PBEsol predicts that In2 Pt3 Ti1 (P4/mmm, No. 123) has an enthalpy of formation of -0.6 eV atom⁻¹. r²SCAN+D3(BJ)-ATM predicts that BaMgAu2V2O8 (P-3) has an enthalpy of formation of -2.2 eV atom⁻¹.